Computed values

Q: What does r2SCAN give for NdCoAsO (space group P4/nmm, No. 129)?
A: The ω<sub>p</sub> is 3.38 eV, the r.m.s. Fermi speed is 5.60 ×10⁵ m/s, the ρ<sub>0</sub> × λ is 24.2 ×10⁻¹⁶ Ω m², the smallest principal plasma frequency is 0.51 eV, the ω<sub>p</sub>,max is 4.12 eV and the product of bulk resistivity and mean free path (ρ<sub>0λ</sub>) along the optimal axis is 16.3 ×10⁻¹⁶ Ω m².

Q: What does r2SCAN give for Y<sub>2</sub>AgGa<sub>3</sub> (space group P6<sub>3</sub>/mmc, No. 194)?
A: The ω<sub>p</sub> is 2.07 eV, the r.m.s. Fermi speed is 2.73 ×10⁵ m/s, the ρ<sub>0</sub> × λ is 38.1 ×10⁻¹⁶ Ω m², the smallest principal plasma frequency is 1.86 eV, the ω<sub>p</sub>,max is 2.17 eV and the product of bulk resistivity and mean free path (ρ<sub>0λ</sub>) along the optimal axis is 35.3 ×10⁻¹⁶ Ω m².